First-principles data

| Crystal | Functional | Remark | log10 of the forward rate constant in s⁻¹ at 200 °C | log10 of the forward rate constant in s⁻¹ at 300 °C | log10 of the forward rate constant in s⁻¹ at 400 °C | Common logarithm of the rate constant of the back reaction in s⁻¹ per site, at 300 °C and unit coverages | log10 of the reactive uptake coefficient per gas-surface collision at T = 300 °C |
|---|---|---|---|---|---|---|---|
| HCHO(ads) → CH$_2$(ads) + O(ads) on Si-terminated Mo$_3$Si(110) | harmonic transition-state theory on rev-vdW-DF2 | this method missed its lab check on barriers | 6.7 | 7.8 | 8.6 | 0.4 | 0.0 |